Simulation summary

* LaInN2 (space group #61): HSE06 E_form -0.53 eV/atom
* RhAs2 (space group #14): r²SCAN E_form -0.57 eV/atom